Computed values

At the GGA-PBE level, HfSnZrTiS8 (P2/m) (remark: doubtful: it includes the strain energy of another functional's geometry) shows an energy of mixing from Hf2ZrTiS8 and Sn2ZrTiS8 in the P2/m structure of -4.495 meV/atom.